Computed values

[r2SCAN meta-GGA] amorphous In-Ga-Zn-O (In:Ga:Zn = 1:1:4), H on metal at an O vacancy holding two H (charge 0) (remark: such values missed their lab check, which had only other elements; a learned potential made the glass; some sites include a lasting rearrangement of the glass): mean abs(C_Q) for ²H over 8 sites = 0.060 MHz, smallest absolute ²H quadrupole coupling constant C_Q among 8 sites = 0.044 MHz, ²H C_Q magnitude (max. of 8 sites) = 0.090 MHz, SD (1σ) of abs(C_Q) for ²H over 8 sites = 0.015 MHz
[rev-vdW-DF2] Ir(CH₂CHCH₂)(CO)₃ on Ir(211) (remark: this method missed its lab check on binding energies; some starts fell apart, so it may be short-lived): G_ads (harmonic), 10 Pa, 200 °C = -2.44 eV, G_ads (harmonic), 10 Pa, 300 °C = -2.11 eV, G_ads (harmonic), 10 Pa, 400 °C = -1.79 eV
[LDA on r2SCAN+rVV10 geometries] free-standing (1̄01) slab of monoclinic (P21/c) HfO₂ with 3 cation layers, no adsorbates (remark: not checked against measurements; the film left that phase as it relaxed, and what it became depends on the search): slab energy in excess of the bulk crystal divided by the total area of both surfaces = 1.514 J/m2, energy measured from that of the bulk P21/c monoclinic structure = 1092.5 meV per cation, absolute vacuum-level difference between the two surfaces = 0.00 eV
[harmonic transition-state theory on RPBE//rev-vdW-DF2] *CHCHCHCHCCC → *CCHCHCHCCC + *H over Mo(110): log₁₀ of the forward rate constant k_f (s⁻¹) at 200 °C = 9.6, log₁₀ of the forward rate constant k_f (s⁻¹) at 300 °C = 10.3, log₁₀ of the forward rate constant k_f (s⁻¹) at 400 °C = 10.8, 300 °C reverse rate constant per site at unit coverages, log10(k/s⁻¹) = 5.5
[HSE06 (partly with r2SCAN force constants) + T-matrix and Boltzmann transport] gallium monoarsenide (GaAs), B_Ga, 1 × 10²⁰ neutral defects per cubic centimeter (remark: the same calculation in r2SCAN missed its lab check): lattice thermal conductivity at room temperature with defect scattering from the mass difference only = 38.0 W/mK, lattice thermal conductivity κ_L at room temperature including only the force-constant perturbation of the defect = 36.3 W/mK
[PBE0-D3(BJ)//ωB97X-D3(BJ)] gas-phase dissociative ionization e⁻ + ReO3Me → ReO2Me⁺ + O + 2 e⁻ (remark: not checked against measurements): 0 K thermochemical limit for the reaction = 15.38 eV
[transition-state theory on r2SCAN+rVV10] fluorinated alpha-Al₂O₃(0001), 15.3 F/nm², ligand transfer F* + SiCl3(CH3) → Cl* + SiFCl2(CH3), which hands Cl to a top Al atom (originally bonded to 3 O and 3 F), 1.37 nm² supercell (remark: this method missed its lab check on barriers; a higher saddle may lie on the way; a surface atom is also pulled from its site): log10 r (r in s⁻¹ per free site) from the gas phase at 1 Torr, 150 °C = -32.0, log10 r (r in s⁻¹ per free site) from the gas phase at 1 Torr, 250 °C = -25.6, log10 r (r in s⁻¹ per free site) from the gas phase at 1 Torr, 350 °C = -21.2, log10 of the surface reaction rate constant in s⁻¹ at 150 °C, from the adsorbed state = -24.0, log10 of the surface reaction rate constant in s⁻¹ at 250 °C, from the adsorbed state = -17.1, log10 of the surface reaction rate constant in s⁻¹ at 350 °C, from the adsorbed state = -12.3
[B3LYP-D4/C-PCM] aqueous cleavage of the Si-O bond of SiF3-OAs(OH)2 (a cluster model of arsenic-doped oxide) by F⁻, extra explicit waters: 3, etchant: 1 M, mechanism: associative (remark: this method missed its lab check): rise in G at 25 °C evaluated between the same two points as the ωB97M-V barrier = 35.4 kJ mol⁻¹